Within PW91, Ge2Sn3SiN8 (space group Cm) (remark: doubtful: it includes the strain energy of another functional's geometry) is found to have a mixing energy relative to GeSi₂N₄ and GeSn₂N₄ in the R3m structure of 58.41 meV atom⁻¹.